Computed values

[PBEsol] rhombohedral IrPt3Rh4 (space group #166): lowest optical phonon at the zone centre (negative if imaginary) = 105.4 cm⁻¹
[rigid-ion Morse (force field)] trigonal MgSc2GeO6 (space group #164), +1.6% (0001) biaxial strain, out-of-plane dimension fixed: lowest optical phonon at the zone centre (negative if imaginary) = -129.3 cm⁻¹
[MACE-MPA-0 (machine-learned potential)] rhombohedral GdScO2 (space group #166), at p = 8 GPa: lowest optical phonon at the zone centre (negative if imaginary) = 121.6 cm⁻¹
[SevenNet-0 (machine-learned potential)] Ag2InBO4 (space group I-4): lowest optical phonon at the zone centre (negative if imaginary) = 43.14 cm⁻¹
[PBEsol] tetragonal Hf2RuNi (space group #123): lowest optical phonon at the zone centre (negative if imaginary) = 85.88 cm⁻¹, resistivity from phonons at 300 K (in the basal plane) = 40.89 μΩ cm, resistivity from phonons at 300 K (along c) = 24.61 μΩ cm, electron-phonon coupling constant λ = 0.937, electrons' mean free path at 300 K = 4.930 nm
[HSE06] tetragonal Mg2AgInSe4 (space group #121), +1.5% (100) biaxial strain, out-of-plane dimension fixed: lowest optical phonon at the zone centre (negative if imaginary) = 51.31 cm⁻¹
[PET-OMat-S (machine-learned potential)] cubic CdRuPdIn (space group #216): lowest optical phonon at the zone centre (negative if imaginary) = 131.8 cm⁻¹
[HSE06] HfTiGe (space group I4/mmm): lowest optical phonon at the zone centre (negative if imaginary) = 94.88 cm⁻¹
[PBEsol] orthorhombic Sr2GeO4 (space group #40), biaxially strained by -3% in the (010) plane: lowest optical phonon at the zone centre (negative if imaginary) = 80.51 cm⁻¹, mean electronic relative permittivity = 3.467, long-wavelength refractive index (mean over directions) = 1.862
[MACE-MPA-0 (machine-learned potential)] PbS2 (space group Fd-3m): lowest optical phonon at the zone centre (negative if imaginary) = 31.38 cm⁻¹
[EAM (force field)] A15 Ta3Au: lowest optical phonon at the zone centre (negative if imaginary) = 64.41 cm⁻¹
[MACE-MPA-0 (machine-learned potential)] hexagonal CsLuO2 (space group #194): lowest optical phonon at the zone centre (negative if imaginary) = 38.21 cm⁻¹